{"compound": "isolated slab with 6 metal-atom layers built from bulk ferroelectric Pca21 HfO2 in the (100) orientation", "system": "polar axis c, 1×2 cell, bare, doped with 1 Ca for Hf and 1 O vacancy per 51 Å² cell, dopants in the middle layers", "method": "r2SCAN+rVV10", "remark": "not checked against measurements; the doped film is only metastable", "average ECN of Ca": 5.7, "average Ca bond length [Å]": 2.268, "mean Ca Bader charge [e]": 1.57, "shortest Ca–V_O distance [Å]": 1.99, "average change in bond vectors far from the dopants [Å]": 0.15}